First-principles data

Compound  Space group  Functional  Remark  Cd$_3$HgSTe$_3$–Pb$_3$HgSTe$_3$ mixing energy (Pm endmembers as reference) [meV per atom]
CdPb$_2$HgSTe$_3$  Pm, No. 6  GGA-PBEsol  doubtful: the cell and its end members may not have kept one structure  35.63
Cd$_2$PbHgSTe$_3$  Pm, No. 6  PET-OMAD-S (machine-learned potential)  doubtful: the cell and its end members may not have kept one structure  12.51